Simulation summary

The band of the O-H stretch of hydrogen-bonded OH bonded to Si (one mode per cell) at the reacting site after the step O-H* + Ir(EtCp)(cod) → O-Ir(cod)* + EtCpH (cod = 1,5-cyclooctadiene) on OH-terminated α-cristobalite SiO2(101) with 4.9 single Si-OH groups per nm² (1.6 nm² cell) was studied in GGA-PBEsol (remark: such values missed their lab check in r2SCAN+rVV10; another conformer than in r2SCAN+rVV10; the product may have lower forms), where its harmonic wavenumber equals 3252 cm-1.